r2SCAN predicts that ordered TiSi0.5Ge0.5 (C2/m, no. 12) has an average volume per atom of 15 Å^3/atom.